| crystal | symmetry | case | functional | result | expt. |
|---|---|---|---|---|---|
| HfSi6TaZr | No. 3 | substitutional Pb impurity at the Ta site (Pb_Ta), sublattice concentration 1/4 | DFT (r2SCAN) | cell length a 4.917 Å; lattice constant b 6.835 Å; lattice constant c 4.968 Å; average distance from the dopant site to its 10 nearest neighbors 3.026 Å; per-atom volume change ΔV/V0 3.129 % | - |
| ordered Zr0.5Ti0.5I2 | - | sheet | DFT (PBEsol) | cell length a 3.677 Å; lattice constant b 6.670 Å; thickness between the outermost atoms 4.198 Å | - |
| AuGaSe2 | No. 84 | - | hybrid DFT (HSE06) | cell length a 6.535 Å; lattice constant c 6.396 Å | - |
| ordered Sc0.125In0.75Ga0.125N | No. 12 | - | DFT (r2SCAN) | cell length a 21.27 Å; lattice constant b 3.242 Å; lattice constant c 5.628 Å | - |
| Au2PtZn | No. 99 | substitutional Al impurity at the Zn site (Al_Zn), 12.5% Al doping | DFT (r2SCAN) | cell length a 2.884 Å; lattice constant c 7.659 Å; average distance from the dopant site to its 12 nearest neighbors 2.746 Å; per-atom volume change ΔV/V0 0.137 % | - |
| akimotoite (MgSiO3) | R-3 | - | hybrid DFT (HSE06) | cell length a 4.724 Å; lattice constant c 13.56 Å | a = 4.735, c = 13.576 Å (akimotoite (ilmenite type), 298 K, after decompression from high-pressure run) |
| GaMnRh2 | No. 225 | substitutional Ni impurity at the Mn site (Ni_Mn), 12.5% Ni doping | DFT (r2SCAN) | cell length a 6.009 Å; average distance from the dopant site to its 8 nearest neighbors 2.568 Å; per-atom volume change ΔV/V0 -0.611 % | - |
| ordered Mg0.5Zn0.5TlF3 | No. 123 | - | hybrid DFT (HSE06) | cell length a 5.849 Å; lattice constant c 4.134 Å | - |
| AlGa4La2Pt3 | No. 115 | - | DFT (r2SCAN) | cell length a 4.279 Å; lattice constant c 10.74 Å | - |
| AlLaZn | No. 62 | - | DFT (r2SCAN) | cell length a 7.772 Å; lattice constant b 4.682 Å; lattice constant c 7.596 Å; density ρ 5.557 g/cm^3; mean nearest-neighbour (NN) spacing 2.815 Å; shortest interatomic distance 2.647 Å | - |
| RaS2Sr | No. 166 | - | DFT (r2SCAN) | cell length a 4.465 Å; lattice constant c 22.06 Å | - |
| CaF6Mn | No. 225 | substitutional Na impurity at the Ca site (Na_Ca), sublattice concentration 1/4 | DFT (r2SCAN) | cell length a 8.092 Å; average distance from the dopant site to its 6 nearest neighbors 2.272 Å; per-atom volume change ΔV/V0 -0.565 % | - |
| Mn3SiTa2 | No. 194 | - | DFT (PBEsol) | cell length a 4.804 Å; lattice constant c 7.767 Å; density ρ 11.87 g/cm^3; mean nearest-neighbour (NN) spacing 2.495 Å; shortest interatomic distance 2.332 Å | - |
| Ca4Sr3Zn | No. 123 | - | DFT (r2SCAN) | cell length a 3.936 Å; lattice constant c 21.98 Å; density ρ 2.383 g/cm^3; mean nearest-neighbour (NN) spacing 3.686 Å; shortest interatomic distance 3.268 Å | - |
| Pt4Sr3Zn4 | No. 12 | - | DFT (r2SCAN) | cell length a 6.082 Å; lattice constant b 25.94 Å; lattice constant c 4.304 Å | - |
| scrutinyite (lead(IV) oxide) | - | substitutional P impurity at the O site (P_O), sublattice concentration 1/16 | DFT (r2SCAN) | cell length a 4.969 Å; lattice constant b 6.325 Å; lattice constant c 5.706 Å; average distance from the dopant site to its 3 nearest neighbors 2.242 Å; per-atom volume change ΔV/V0 8.817 % | - |